| compound | system | method | remark | TS energy relative to separated reactants [eV] | reaction barrier from the adsorbed state [eV] | shift of the transition-state energy by the inhibitor, inhibited less uninhibited surface, each at its best site [eV] | adsorbed-product state energy with respect to the isolated reactants [eV] | reaction energy to the fully separated products, referenced to the separated reactants [eV] |
|---|---|---|---|---|---|---|---|---|
| amorphous SiO2 with 4.1×10¹⁴ OH/cm² | reaction O-H* + Hf(MeCp)2Me(OMe) → O-Hf(MeCp)2(OMe)* + CH4 (Hf(MeCp)2Me(OMe) = methoxo(methyl)bis(methylcyclopentadienyl)hafnium) at a full inhibitor layer of butylphosphonic acid (bound by BuPO3H2 + OH* → PC4H10O3* + H2O; 3.4 per nm²), less one molecule per cell,, 1.45 nm² cell | rev-vdW-DF2//r²SCAN+rVV10 | not checked against measurements; a spectator ligand has slipped on or left its metal; one patch of a glass that a learned potential made; the slab has a lower form | 0.61 | 1.44 | 1.32 | -0.71 | -0.93 |